Calculated properties

PBEsol on HSE06 geometries gives Zr on Al's site next to Zr on Al's site in alpha-Al2O3 in R-3c (charge -1, spin 1/2, about Ci symmetry, nucleus: Al with 6 O at 1.82 to 1.99 Å, 3.24 Å from the atom with the most spin, mean of 2 alike) (remark: the isotropic part lacks core polarization) a ²⁷Al isotropic hyperfine coupling constant of 26.5 MHz and an axial part b of the aluminum-27 hyperfine interaction (A∥ = A_iso + 2b) of 0.49 MHz.
HSE06 on r²SCAN geometries gives AlAs (F-43m) with Cd on 3.12% of the Al sites (6.8×10²⁰ cm⁻³) (periodic array of neutral dopants, at the undoped r2SCAN lattice, no spin-orbit coupling) (remark: not checked against measurements) a root-mean-square matrix element for hole scattering by dopants, multiplied by the cell volume, at wavevector transfer 0.55 Å⁻¹ and 0.17 eV from the band edge of 100 eV Å³.
harmonic transition-state theory on optB88-vdW//rev-vdW-DF2 gives bond scission in Mo(C6H6)(CO)3* to give Mo(C6H6)(CO)2* and CO* on Mo(110) with a pre-existing NH adlayer of density 9.1 nm⁻² (1.75 nm² cell) (remark: the same calculation in rev-vdW-DF2 missed its lab check on clean surfaces' barriers; the barrier may be too high, as the path starts above the reactants' lowest state; counts from the reactant's rearranged layer; the top may be too high, as its layer is in a higher form than the reactant's; may be too fast, as any rise to the separated fragments isn't counted) a log10(sr) at 300 °C, with sr the reactive sticking coefficient without blocking by the layer of 0.0.
HSE06 on r²SCAN geometries predicts that an O atom (bonded to 1 Ga and 2 Zn at 1.87 to 1.91 Å) in amorphous Ga-Zn oxide (Ga:Zn = 2:1) (defect-free, quenched sample 5) (remark: such values missed their lab check; a learned potential made the glass) has a nuclear quadrupole coupling constant C_Q of ¹⁷O of 5.75 MHz.
TASK on r²SCAN geometries gives Si-doped AlP (F-43m, 3.8×10²⁰ cm⁻³, 1.56% of P sites substituted) (periodic array of neutral dopants, at the undoped r2SCAN lattice, site symmetry -43m, no spin-orbit coupling) (remark: not checked against measurements; another form is close in energy, and other methods may prefer it; its carriers are neither clearly free nor bound; the valence band edge is ill-defined) a doping-induced shift of the lowest level of the split valence band edge (majority spin) of -0.151 eV, a spectral wt. (lowest VB-edge sublevel, maj. spin) of 44 %, a doping-induced shift of the second-lowest level of the split valence band edge (majority spin) of 0.191 eV and a majority-spin spectral weight carried by the second-lowest level arising from the splitting of the valence band maximum (VBM) of 55 %.
r²SCAN+rVV10 predicts that HNMe2 adsorbed on bare β-Si3N4(10-10) (coverage 0.76 per nm², intact) (remark: a bond of the surface opens) has a shortest adsorbate–surface N–Si distance of 1.88 Å, a largest C-N bond length change, adsorbed minus free molecule of 0.047 Å and a largest C-H bond length change, adsorbed minus free molecule of -0.014 Å.
DFT-LDA predicts that rutile TiO2 codoped with 1 Zn_Ti and 1 W_Ti per 16 f.u. (lowest arrangement found, stress-free, space group Fmm2, the ideal rutile cell's axes a ≤ b, single domain at 0 K and fixed strain) (remark: the same calculation in r2SCAN+rVV10 missed its lab check; functionals disagree over twofold along one direction; undoped rutile TiO2 comes out much too soft) has a smallest principal component of the static permittivity tensor of 178, a second-largest principal static dielectric constant of 215 and a largest eigenvalue of the static dielectric tensor of 262.
r²SCAN with a full core hole predicts that an O atom (neighbours Zn at 1.89 Å (which has 4 O), Zn at 1.96 Å (4 O), In at 2.11 Å (5 O)) in indium zinc oxide (amorphous, 1 In per 1 Zn) (defect-free, quenched sample 7, 1 eV broadening, energy scale calibrated to ZnO's measured peak) (remark: not checked against measurements; a learned potential made the glass) has an absolute height of the 1st of 4 peaks in the oxygen K-edge absorption spectrum of 0.86 Mb, an O K-edge absorption cross section at the 2nd of 4 peaks of 0.70 Mb, an O K-edge XANES peak cross-section (peak 3 of 4) of 0.45 Mb and a peak absorption cross section σ_peak at the oxygen K edge (4th peak out of 4) of 0.42 Mb.
r2SCAN meta-GGA predicts that a Cl substitutional on C paired with a Sc substitutional on Si in 4H-SiC in P6_3mc, #186 (in its lowest form at each charge) (remark: not checked against measurements) has a lowest diagonal component of the elastic dipole tensor in its principal axes, for charge state +2 and a Fermi level at the valence band edge (positive if it swells the crystal) of 6.9 eV, a second-largest principal value of the elastic dipole tensor Pij at q = +2 with the Fermi level at the valence band edge (positive sign for expansion) of 36.6 eV and a largest eigenvalue of the defect force-dipole tensor at charge +2, with the Fermi level at the valence band edge (positive when the defect expands the lattice) of 36.6 eV.
RPBE//rev-vdW-DF2 predicts that the reaction NbCl5* → NbCl4* + Cl* on Si-terminated NbSi2(10-12) precovered with 5.2 I per nm² (1.53 nm² cell) (remark: only an estimate, as no saddle converged; it binds differently on the clean surface) has a transition-state destabilisation relative to the clean surface, both energies referenced to the gas (positive = less stable) of 1.15 eV.
optB88-vdW//rev-vdW-DF2 predicts that the reaction RhF6* → RhF5* + F* on Si-terminated MnP-type RhSi(011) (axes b < a < c) precovered with 3.8 N(CH3)2 per nm² (1.58 nm² cell) (remark: the same calculation in rev-vdW-DF2 missed its lab check on clean surfaces' barriers; the layer rearranges into a higher form than its reference, and a lower one may exist; any barrier to entering the layer is left out) has a TS energy vs. gas-phase reactant of -7.05 eV.
HSE06 hybrid DFT gives an Ir substitutional on Hf in monoclinic HfO2 (with the pure elements as reservoirs) (remark: an unsure finite-size correction; a hybrid suits this metal reservoir poorly; not checked against measurements) an E_form at the VBM (q = -5) of 32.52 eV.
r2SCAN meta-GGA predicts that near-interface Zn_In in an a-HfO2/a-In2O3 stack (3.1 Å into the amorphous In2O3 from interface 1) (remark: one site in one model; a metastable level in HSE06; the glass itself may hold the carrier; includes a wider rearrangement of the stack; the same calculation in HSE06 missed its lab check) has a 0/-1 trap level above the valence band edge of amorphous In2O3 of 0.54 eV.
binary-encounter-Bethe (BEB) theory on Hartree-Fock orbitals with an ωB97M-V threshold predicts that gaseous YH(NMe2)2 (name: bis(dimethylamido)hydridoyttrium) (remark: not checked against measurements) has an electron-impact TICS at 50 eV of 19.8 Å², an electron-impact TICS at 70 eV of 20.8 Å², an electron-impact TICS at 100 eV of 20.2 Å², an electron-impact TICS at 200 eV of 15.9 Å², an electron-impact TICS at 500 eV of 9.31 Å² and an electron-impact TICS at 1000 eV of 5.64 Å².
harmonic transition-state theory on r²SCAN+rVV10//rev-vdW-DF2 predicts that SiH2I2(ads) → SiH2I(ads) + I(ads) on Si-terminated tetragonal MoSi2(112), CO-precovered at 9.7 nm⁻² (1.24 nm² cell) (remark: the same calculation in rev-vdW-DF2 missed its lab check on clean surfaces' barriers; the layer has a lower arrangement that the search missed; the barrier may be too high, as the path starts above the reactants' lowest state; the surface itself rearranges; counts from the reactant's rearranged layer; the top may be too high, as its layer is in a higher form than the reactant's; may include a further rebuilding of the surface) has a log10(sr) at 300 °C, with sr the reactive sticking coefficient without blocking by the layer of -19.1.
binary-encounter-Bethe (BEB) theory on G0W0 levels//ωB97X-D3(BJ) gives gaseous V(O)H (name: hydridooxovanadium) (remark: not checked against measurements) an electron-impact TICS at 10 eV of 0.105 Å², an electron-impact TICS at 12 eV of 0.511 Å², an electron-impact TICS at 15 eV of 1.49 Å², an electron-impact TICS at 20 eV of 2.89 Å², an electron-impact TICS at 30 eV of 4.59 Å² and an electron-impact TICS at 50 eV of 5.95 Å².